DFT results

## AcScWO6 [P-31c]
r2SCAN shifted to the HSE06 gap results
E_onset (direct absorption, α = 1/μm): 5.14 eV
computed absorption onset relative to the band gap: 0.29 eV
E_onset (direct absorption, α = 10/μm): 5.32 eV
absorption coefficient at 589 nm from direct transitions: 0.00 per μm
theoretical maximum power conversion efficiency of a 0.5 μm thick solar cell from direct absorption: 0.0 %

## rhombohedral Li4DyY3S8 [R-3m, No. 166]
r2SCAN shifted to the HSE06 gap results
remark: 4f levels left out
E_onset (direct absorption, α = 1/μm): 3.88 eV
computed absorption onset relative to the band gap: 1.00 eV
E_onset (direct absorption, α = 10/μm): 3.94 eV
absorption coefficient at 589 nm from direct transitions: 0.00 per μm
theoretical maximum power conversion efficiency of a 0.5 μm thick solar cell from direct absorption: 0.1 %

## monoclinic La2YScS6 [P2_1/c, No. 14]
r2SCAN shifted to the HSE06 gap results
E_onset (direct absorption, α = 1/μm): 3.27 eV
computed absorption onset relative to the band gap: 0.19 eV
E_onset (direct absorption, α = 10/μm): 3.60 eV
absorption coefficient at 589 nm from direct transitions: 0.00 per μm
theoretical maximum power conversion efficiency of a 0.5 μm thick solar cell from direct absorption: 2.6 %

## monoclinic GaAl(PO4)2 [C2, No. 5]
r2SCAN shifted to the HSE06 gap results
E_onset (direct absorption, α = 1/μm): 7.74 eV
computed absorption onset relative to the band gap: 0.76 eV
E_onset (direct absorption, α = 10/μm): 8.57 eV
absorption coefficient at 589 nm from direct transitions: 0.00 per μm
theoretical maximum power conversion efficiency of a 0.5 μm thick solar cell from direct absorption: 0.0 %

## monoclinic Na2PbHfCl8 [P2/m, No. 10]
r2SCAN+rVV10 shifted to the HSE06 gap results
E_onset (direct absorption, α = 1/μm): 3.61 eV
computed absorption onset relative to the band gap: 0.04 eV
E_onset (direct absorption, α = 10/μm): 5.23 eV
absorption coefficient at 589 nm from direct transitions: 0.00 per μm
theoretical maximum power conversion efficiency of a 0.5 μm thick solar cell from direct absorption: 0.8 %

## hexagonal Cs6CaS4 [P6_3mc, No. 186]
r2SCAN+rVV10 shifted to the HSE06 gap results
E_onset (direct absorption, α = 1/μm): 3.41 eV
computed absorption onset relative to the band gap: 0.47 eV
E_onset (direct absorption, α = 10/μm): 3.95 eV
absorption coefficient at 589 nm from direct transitions: 0.00 per μm
theoretical maximum power conversion efficiency of a 0.5 μm thick solar cell from direct absorption: 1.5 %

## triclinic CdV2O2F8 [P-1, No. 2]
r2SCAN+rVV10 shifted to the HSE06 gap results
E_onset (direct absorption, α = 1/μm): 5.29 eV
computed absorption onset relative to the band gap: 0.04 eV
E_onset (direct absorption, α = 10/μm): 5.90 eV
absorption coefficient at 589 nm from direct transitions: 0.00 per μm
theoretical maximum power conversion efficiency of a 0.5 μm thick solar cell from direct absorption: 0.0 %

## monoclinic RbCoMoCl6 [C2, No. 5]
r2SCAN+U+rVV10 shifted to the HSE06 gap results
E_onset (direct absorption, α = 1/μm): 3.41 eV
computed absorption onset relative to the band gap: 0.11 eV
E_onset (direct absorption, α = 10/μm): 5.36 eV
absorption coefficient at 589 nm from direct transitions: 0.00 per μm
theoretical maximum power conversion efficiency of a 0.5 μm thick solar cell from direct absorption: 1.1 %

## rhombohedral Ni2Fe3Sb(PO4)6 [R3, No. 146]
r2SCAN+U shifted to the HSE06 gap results
E_onset (direct absorption, α = 1/μm): 4.16 eV
computed absorption onset relative to the band gap: 0.03 eV
E_onset (direct absorption, α = 10/μm): 4.42 eV
absorption coefficient at 589 nm from direct transitions: 0.00 per μm
theoretical maximum power conversion efficiency of a 0.5 μm thick solar cell from direct absorption: 0.0 %

## monoclinic C5H7NO [P2_1/c, No. 14]
r2SCAN+rVV10 shifted to the HSE06 gap results
E_onset (direct absorption, α = 1/μm): 4.41 eV
computed absorption onset relative to the band gap: 0.04 eV
E_onset (direct absorption, α = 10/μm): 4.56 eV
absorption coefficient at 589 nm from direct transitions: 0.00 per μm
theoretical maximum power conversion efficiency of a 0.5 μm thick solar cell from direct absorption: 0.0 %

## rhombohedral Sc(IO3)3 (scandium iodate) [R-3, No. 148]
r2SCAN+rVV10 shifted to the HSE06 gap results
E_onset (direct absorption, α = 1/μm): 5.30 eV
computed absorption onset relative to the band gap: 0.02 eV
E_onset (direct absorption, α = 10/μm): 5.44 eV
absorption coefficient at 589 nm from direct transitions: 0.00 per μm
theoretical maximum power conversion efficiency of a 0.5 μm thick solar cell from direct absorption: 0.0 %

## tetragonal BaAg2S2 [I4_1/amd, No. 141]
r2SCAN+rVV10 shifted to the HSE06 gap results
E_onset (direct absorption, α = 1/μm): 3.20 eV
computed absorption onset relative to the band gap: 0.14 eV
E_onset (direct absorption, α = 10/μm): 3.55 eV
absorption coefficient at 589 nm from direct transitions: 0.00 per μm
theoretical maximum power conversion efficiency of a 0.5 μm thick solar cell from direct absorption: 2.7 %

## Na2Mn(SO4)2·4H2O [P21/c]
r2SCAN+U shifted to the HSE06 gap results
E_onset (direct absorption, α = 1/μm): 7.47 eV
computed absorption onset relative to the band gap: 1.87 eV
E_onset (direct absorption, α = 10/μm): 8.81 eV
absorption coefficient at 589 nm from direct transitions: 0.00 per μm
theoretical maximum power conversion efficiency of a 0.5 μm thick solar cell from direct absorption: 0.0 %

## monoclinic Ni5(Se2O5)2(HSeO3)2Cl4 [C2/c, No. 15]
r2SCAN+U shifted to the HSE06 gap results
E_onset (direct absorption, α = 1/μm): 4.51 eV
computed absorption onset relative to the band gap: 0.31 eV
E_onset (direct absorption, α = 10/μm): 5.07 eV
absorption coefficient at 589 nm from direct transitions: 0.00 per μm
theoretical maximum power conversion efficiency of a 0.5 μm thick solar cell from direct absorption: 0.0 %

## orthorhombic Li2TaN2F [Pmmn, No. 59]
r2SCAN shifted to the HSE06 gap results
E_onset (direct absorption, α = 1/μm): 2.80 eV
computed absorption onset relative to the band gap: 0.04 eV
E_onset (direct absorption, α = 10/μm): 3.76 eV
absorption coefficient at 589 nm from direct transitions: 0.00 per μm
theoretical maximum power conversion efficiency of a 0.5 μm thick solar cell from direct absorption: 6.9 %

## orthorhombic Y2HfO5 [Pnma, No. 62]
r2SCAN shifted to the HSE06 gap results
E_onset (direct absorption, α = 1/μm): 5.50 eV
computed absorption onset relative to the band gap: 0.21 eV
E_onset (direct absorption, α = 10/μm): 6.08 eV
absorption coefficient at 589 nm from direct transitions: 0.00 per μm
theoretical maximum power conversion efficiency of a 0.5 μm thick solar cell from direct absorption: 0.0 %